r2SCAN+rVV10 predicts that monoclinic MnTe2S6 (C2/m) has a root-mean-square displacement of Mn along one axis at 0 K of 0.044 angstrom, a root-mean-square displacement of Te along one axis at 0 K of 0.044 angstrom and a root-mean-square displacement of S along one axis at 0 K of 0.056 angstrom.
r²SCAN gives MgCdO2 (Cm) a refractive index for light polarized at θ = 56° from z and φ = 0° from x of 1.973, a refractive index for light polarized at θ = 34° from z and φ = 180° from x of 1.984 and a refractive index for light polarized along the b axis of 1.984.